Simulation summary

When an O–S defect pair (O_C–S_C) in 4H-SiC (4H polytype, charge +1, spin 1/2, on the hexagonal site of C and the hexagonal site of C, about C1 symmetry, nucleus: S with 4 Si at 2.15 to 2.48 Å, part of the defect, 3.61 Å from the atom with the most spin) is calculated with r2SCAN on HSE06 geometries (remark: probably depends on the cell's size; sensitive to the k-mesh; the isotropic part lacks core polarization), the A_iso(³³S) is 2.46 MHz and the ³³S anisotropic hf interaction constant b (A_parallel = a_iso + 2b) is 1.42 MHz.